Co₃FeS₈ (R3̄), (0001) in-plane biaxial strain of +1%
functional: HSEsol
largest atomic spin magnetic moment: 1.050 μB

CaCoO2 (P4/mmm), -2% uniaxial strain along [100]
functional: PBE
density of states within about 0.2 eV of the Fermi energy: 0.750 states/eV per atom
Fermi-surface average of vF: 2.718 10⁵ m/s
degree of spin polarisation around EF: -72.52 %
largest atomic spin magnetic moment: 1.617 μB
total energy per atom referenced to zero strain: 2.643 meV atom⁻¹
uniaxial tensile stress (negative in compression): -3.300 GPa